Computed values

[DFT (LDA)] WTl2Cl6 (1 1 1) (Fm-3m), t_film = 11.6 Å: work function Φ = 4.7 eV
[DFT-PBEsol] WC-type CrC (11-20) (P-6m2), t_film = 6.7 Å (remark: doubtful): work function Φ = 4.4 eV
[DFT (r2SCAN)] ordered W0.6Mo0.4 (1 0 0) (C2/m), t_film = 13.0 Å: work function Φ = 4.4 eV
[PW91] Al, (10-10) film, thickness t ≈ 7 Å: work function Φ = 4.2 eV